Computed values

Mn$_{2}$PdZn$_{9}$ (C2/m) by r2SCAN → ⟨V$_{Bader}$⟩(Mn) 12.8 Å3, ⟨V$_{Bader}$⟩(Pd) 18.0 Å3, ⟨V$_{Bader}$⟩(Zn) 13.9 Å3